Computed values

## Sr3PbO4 (Amm2)
r²SCAN results
a-axis lattice constant: 5.140 Å
unit cell dimension b: 7.407 Å
unit-cell parameter c: 7.315 Å
ρ_calc: 6.369 g/cm³
mean NN distance: 2.459 Å
shortest Pb–neighbor distance in the first coordination shell: 2.274 Å

## ZrCd2 (Fddd)
LDA results
calculated band gap: 0.00 eV

## ordered CuAlTeSe0.5S0.5 (P1)
PBEsol results
average electron effective mass: 0.13 mₑ

## Be4SO3 (Amm2)
HLE16 results
calculated band gap: 4.26 eV

## Cu2CdSnS2Te2 (Fmm2), at 0.5 GPa
r²SCAN results
min. optical phonon freq. at Γ (imag. as negative): 46.39 cm⁻¹

## Sr2InO3F (P4/nmm), on the lattice of Ba2InO3F
HSE06 results
calculated band gap: 3.02 eV

## WPd2 (I4/mmm)
r²SCAN results
cell volume per atom: 15.1 Å³ per atom

## Sr2AgGa3 (P-6m2)
MS-PBEl results
calculated band gap: 0.00 eV

## GaAl2P3 (Imm2), at 4 GPa
PBEsol results
min. optical phonon freq. at Γ (imag. as negative): 107.2 cm⁻¹
average lattice thermal conductivity at 300 K: 39.86 W m⁻¹ K⁻¹
Tr(κL)/3 at 300 K with zero isotopic mass variance: 40.67 W m⁻¹ K⁻¹

## BaCa2Ta2O8 (R3m)
WC results
cell volume per atom: 15.4 Å³ per atom

## InSbS4 (C2/m)
PBEsol results
remark: without LO-TO splitting
highest Γ-point phonon frequency: 334 cm⁻¹

## Sc2PbTiO6 (R3)
MACE-MPA-0 (machine-learned potential) results
GH: 54.44 GPa
Hill-averaged Young's modulus: 144.4 GPa
elastic stiffness coefficient c11: 234.0 GPa
elastic stiffness coefficient c12: 116.6 GPa
elastic stiffness coefficient c13: 85.61 GPa
elastic stiffness coefficient c33: 212.9 GPa

## LaIrCo2 (R-3m), on the lattice of LaFeCo2
PBEsol results
near-Fermi-level density of states (DOS, window half-width ≈ 0.2 eV): 1.055 states/eV per atom
mean carrier speed at the Fermi energy: 2.249 10⁵ m/s
spin polarization near the Fermi level: -57.06 %
maximum atom-resolved spin moment: 0.774 μ_B

## LaAt3 (Cmcm)
r²SCAN+D3(BJ)-ATM results
calculated band gap: 1.83 eV

## Nb3Mo3RuCu (Pmm2)
PET-OMat-S (machine-learned potential) results
GH: 77.01 GPa
Hill-averaged Young's modulus: 205.2 GPa
ν (Hill average): 0.332
aggregate compressional wave velocity VP: 5.702 km/s
transverse acoustic velocity vT in polycrystalline form: 2.859 km/s
θD from the mean sound velocity: 378.0 K

## TiZrMoSi6 (P2)
r²SCAN results
bulk resistivity at room temperature: 19.9 micro-ohm cm